| crystal | method | remark | defect formation energy [eV] |
|---|---|---|---|
| three-coordinate oxygen vacancy neighboring magnesium in the polar HfO₂ polymorph at a relative chemical potential Δμ(O) of −2 eV | Our DFT code (r2SCAN, Freysoldt) | Fermi level 2 eV below the conduction edge | 2.01 |
| vacancy (CN = 4 site) neighboring Ti (ZrO₂ host, Δμ(O) = −4 eV) | VASP (HSE06 single points, Freysoldt) | Fermi level 2 eV below the conduction edge | 1.79 |